Within ωB97M-V//ωB97X-D3(BJ), gaseous BF3(NCMe) (name: (acetonitrile)trifluoroboron) (remark: not checked against measurements) is found to have an adiabatic IP (cation fragments into a weakly bound complex) of 11.91 eV, an EA (adiabatic) of 0.66 eV and a vertical detachment energy of the anion of 2.51 eV.

Within B2GP-PLYP-D3(BJ)//ωB97X-D3(BJ), gaseous B(NMe2) (name: (dimethylamido)boron) (remark: not checked against measurements) is found to have a first adiabatic ionization energy of 8.20 eV.

Within ωB97M-V//ωB97X-D3(BJ), gaseous CH3CH2SCH2 (remark: not checked against measurements) is found to have a first adiabatic ionization energy of 6.81 eV.

Within CCSD(T)//ωB97X-D3(BJ), gaseous MgClBr (name: bromochloromagnesium) (remark: not checked against measurements) is found to have a first adiabatic ionization energy of 10.80 eV, a VEA of 0.51 eV, an EA (adiabatic) of 1.11 eV and a vertical detachment energy of the anion of 1.87 eV.

gaseous IrF2Cl (name: chlorodifluoroiridium) was studied in r2SCAN-D4//ωB97X-D3(BJ) (remark: not checked against measurements; a ground state's spin is unsure), where its first adiabatic ionization energy equals 10.06 eV, its EA (adiabatic) equals 2.83 eV and its vertical detachment energy of the anion equals 3.07 eV.

gaseous MoO2Cl(OMe) (name: chloro(methoxo)dioxomolybdenum) was studied in B2GP-PLYP-D3(BJ)//ωB97X-D3(BJ) (remark: not checked against measurements), where its first adiabatic ionization energy equals 10.78 eV, its VEA equals 0.60 eV, its EA (adiabatic) equals 1.67 eV and its vertical detachment energy of the anion equals 2.27 eV.

Within r2SCAN-D4//ωB97X-D3(BJ), gaseous C2F4 (name: tetrafluoroethylene) is found to have a first adiabatic ionization energy of 9.55 eV.

gaseous AlFCl (name: chlorofluoroaluminium) was studied in CCSD(T)//ωB97X-D3(BJ), where its first adiabatic ionization energy equals 8.19 eV.

gaseous CrOCl2 (name: dichlorooxochromium) was studied in ωB97M-V//ωB97X-D3(BJ) (remark: not checked against measurements), where its first adiabatic ionization energy equals 10.71 eV, its VEA equals 2.58 eV and its EA (adiabatic) equals 3.06 eV.

gaseous HfCl3(C2H4) (name: trichloro(ethylene)hafnium) was studied in ωB97M-V//ωB97X-D3(BJ) (remark: not checked against measurements), where its first adiabatic ionization energy equals 7.09 eV.

Within ωB97M-V//ωB97X-D3(BJ), gaseous C6H5S (SMILES [S]c1ccccc1) (remark: not checked against measurements; a ground state's spin is unsure) is found to have a first adiabatic ionization energy of 8.41 eV.

Within B2GP-PLYP-D3(BJ)//ωB97X-D3(BJ), gaseous CrO2 (name: chromium dioxide) (remark: this method's mean absolute error is over its lab check's limit; the double hybrid and the other functionals disagree; spin-contaminated) is found to have a first adiabatic ionization energy of 8.68 eV.

Within CCSD(T)//ωB97X-D3(BJ), gaseous PHMe2 (name: dimethylphosphine) (remark: not checked against measurements) is found to have a first adiabatic ionization energy of 8.32 eV.

gaseous SiCl3 (name: silicon trichloride) was studied in r2SCAN-D4//ωB97X-D3(BJ), where its first adiabatic ionization energy equals 7.98 eV.

Within ωB97M-V//ωB97X-D3(BJ), gaseous FeCl2(CO)2 (name: dicarbonyldichloroiron) (remark: not checked against measurements; a ground state's spin is unsure) is found to have a first adiabatic ionization energy of 9.16 eV.

Within ωB97M-V//ωB97X-D3(BJ), gaseous NiOI (name: iodooxonickel) (remark: not checked against measurements; spin-contaminated; lacks the spin-orbit correction) is found to have an IP_ad (cation rearranges during geometry optimization) of 9.34 eV.

gaseous Zn(hfac) (name: (hexafluoroacetylacetonato)zinc) was studied in ωB97M-V//ωB97X-D3(BJ) (remark: not checked against measurements), where its first adiabatic ionization energy equals 7.81 eV.

gaseous ZnEt(nPr) (name: ethyl(propyl)zinc) was studied in ωB97M-V//ωB97X-D3(BJ) (remark: not checked against measurements), where its first adiabatic ionization energy equals 8.13 eV.

gaseous Ga(C5Me5) (name: (pentamethylcyclopentadienyl)gallium) was studied in B2GP-PLYP-D3(BJ)//ωB97X-D3(BJ) (remark: not checked against measurements; a structure keeps a stray imaginary mode), where its first adiabatic ionization energy equals 7.17 eV.

gaseous CrO2I2 (name: diiododioxochromium) was studied in B2GP-PLYP-D3(BJ)//ωB97X-D3(BJ) (remark: not checked against measurements; the double hybrid and the other functionals disagree; spin-contaminated), where its IP_ad (cation rearranges during geometry optimization) equals 11.00 eV and its EA (adiabatic) equals 1.06 eV.

Within ωB97M-V//ωB97X-D3(BJ), gaseous CoH(CO)4 (name: tetracarbonylhydridocobalt) (remark: not checked against measurements; far from the other functionals; the double hybrid and the other functionals disagree) is found to have a first adiabatic ionization energy of 7.66 eV.

gaseous AsCl2(OtBu) (name: (tert-butoxy)dichloroarsine) was studied in PBE0-D3(BJ)//ωB97X-D3(BJ) (remark: not checked against measurements; the ion is at best metastable), where its first adiabatic ionization energy equals 9.37 eV.

Within r2SCAN-D4//ωB97X-D3(BJ), gaseous c-C4H2F6 (name: 1,1,2,2,3,3-hexafluorocyclobutane) (remark: not checked against measurements) is found to have an IP_ad (cation rearranges during geometry optimization) of 10.27 eV.

gaseous CHFBr (name: bromofluoromethyl radical) was studied in PBE0-D3(BJ)//ωB97X-D3(BJ), where its first adiabatic ionization energy equals 8.38 eV.

Within PBE0-D3(BJ)//ωB97X-D3(BJ), gaseous CH2OMe (name: methoxymethyl radical) is found to have a first adiabatic ionization energy of 7.10 eV.

Within PBE0-D3(BJ)//ωB97X-D3(BJ), gaseous Fe(CO)5 (name: pentacarbonyliron) (remark: the double hybrid and the other functionals disagree) is found to have a first adiabatic ionization energy of 7.70 eV.

Within CCSD(T)//ωB97X-D3(BJ), gaseous BH(NMe2)2 (name: bis(dimethylamino)borane) (remark: not checked against measurements) is found to have a first adiabatic ionization energy of 7.73 eV.

Within PBE0-D3(BJ)//ωB97X-D3(BJ), gaseous PdI (name: palladium monoiodide) (remark: not checked against measurements; includes a large, rough spin-orbit shift; a ground state's spin is unsure) is found to have a first adiabatic ionization energy of 8.67 eV.

Within CCSD(T)//ωB97X-D3(BJ), gaseous SnF2(NH2) (name: amidodifluorotin) (remark: not checked against measurements; a structure keeps a stray imaginary mode) is found to have a first adiabatic ionization energy of 8.75 eV.

Within B2GP-PLYP-D3(BJ)//ωB97X-D3(BJ), gaseous Mo(iPrCp)2 (name: bis(isopropylcyclopentadienyl)molybdenum) (remark: this method's mean absolute error is over its lab check's limit) is found to have a first adiabatic ionization energy of 5.67 eV.

gaseous GaCl2(NEt2) (name: dichloro(diethylamido)gallium) was studied in ωB97M-V//ωB97X-D3(BJ) (remark: not checked against measurements), where its first adiabatic ionization energy equals 8.08 eV, its EA (adiabatic) equals 1.18 eV and its vertical detachment energy of the anion equals 2.37 eV.

gaseous EtPO3H2 (name: ethylphosphonic acid) was studied in r2SCAN-D4//ωB97X-D3(BJ) (remark: not checked against measurements), where its first adiabatic ionization energy equals 9.84 eV.